DFT results

the gas-phase dissociative ionization e⁻ + SnH3(OiPr) → SnH3⁺ + OiPr + 2 e⁻ | B2GP-PLYP-D3(BJ)//ωB97X-D3(BJ) (remark: not checked against measurements) | thermochemical threshold energy at 0 K 10.96 eV
interstitial H in amorphous Ga-Zn oxide (Ga:Zn = 1:5), charge -1, as a hydroxyl whose O is bonded to Ga at 1.92 Å, Zn at 2.01 Å, with the next O 1.79 Å from H | r²SCAN (remark: a learned potential made the glass; this method's wavenumbers just missed their lab check) | harmonic O-H stretch wavenumber 3315 cm-1 | O-H bond length 0.985 Å | Bader charge of H 0.61 e
structurally reorganized variant of NH$_2$- and NH-bearing amorphous Si$_3$N$_4$, one impact of a neutral 5 eV H atom, perpendicular impact on a slab at 0 K, lateral offsets of 1.12 Å from N lying 4.2 Å below the uppermost host atom and 0.41 Å from Si lying 5.2 Å below it, depth negative above that atom | r2SCAN molecular dynamics (remark: one trajectory, not a mean; a learned potential made the glass) | depth of the projectile (at 55.4 fs) -2.59 Å
dissociation of adsorbed AlCl3F into adsorbed AlCl3 and an adsorbed F atom on Al-terminated γ-TiAl(110) | rev-vdW-DF2 | Al-F distance in the transition state (breaking bond) 3.29 Å | magnitude of the transition state's imaginary frequency (rigid slab) 77 cm-1 | net Bader charge on the adsorbate in the transition state -2.22 e | zero-point correction to the forward barrier -0.02 eV
Ru(0001)-(2×2) with 0.25 ML of O in hcp sites, O atom (bonded to O, and to 2 Ru of the surface) of intact adsorbed O3, surface coverage 0.99 nm⁻² | RPBE ΔSCF on r2SCAN+rVV10 geometries (remark: not checked against measurements; at best metastable, as a reacted form is lower) | core-level O 1s binding-energy shift (relative to O bonded to O in gaseous O3, after adding the adsorbate-free surface's work function) -5.34 eV
amorphous form of Ga$_2$O$_3$, O atom (bonded to 3 Ga; 2.46 Å from the defect) at an O vacancy (charge +2; the missing O was bonded to 3 Ga; nearest metals Ga at 2.1 Å, Ga at 2.4 Å, Ga at 3.0 Å, Ga at 3.2 Å and Ga at 3.5 Å) | r²SCAN (remark: not checked against measurements; a learned potential made the glass; the structure isn't a minimum in HSE06; includes a lasting rearrangement of the glass; without the cell's charged background, about 0.2 eV higher per unit of positive charge; with the core hole its sign may differ) | initial-state O 1s binding-energy shift (relative to its element's mean in the defect-free film) 0.29 eV | initial-state O 1s binding-energy shift (relative to the same atom without the defect) 0.00 eV
amorphous oxide with a metal composition of In:Ga:Zn = 1:1:4, O atom (neighbours Ga at 1.86 Å (which has 3 O), Zn at 1.95 Å (4 O), Zn at 1.95 Å (4 O); 3.2 Å from the defect) at an O vacancy (charge +1; the missing O was bonded to 1 In, 1 Ga and 2 Zn; nearest metals Ga at 1.8 Å, Zn at 2.0 Å, In at 2.5 Å, Zn at 2.6 Å and Ga at 3.2 Å) | HSE06 on r2SCAN geometries (remark: a learned potential made the glass; this form is never the stable one in HSE06) | net s spin on the atom (in its PAW sphere) 0.005 electrons | net p spin on the atom (in its PAW sphere) 0.059 electrons
regular O atom near the a-HfO$_2$/a-In$_2$O$_3$ interface, 3.7 Å into the amorphous In2O3 from interface 1, total charge +1, reaction: O-H → H on another O, sought towards the channel's middle | r²SCAN (remark: one path at one site in one model; only H's modes are counted; not checked against measurements) | zero-point correction to the forward barrier (with hydrogen) -0.128 eV | zero-point correction to the forward barrier (with deuterium) -0.091 eV | zero-point correction to the reverse barrier (with hydrogen) -0.134 eV | zero-point correction to the reverse barrier (with deuterium) -0.095 eV | zero-point correction to the reaction energy (with hydrogen) 0.006 eV | zero-point correction to the reaction energy (with deuterium) 0.004 eV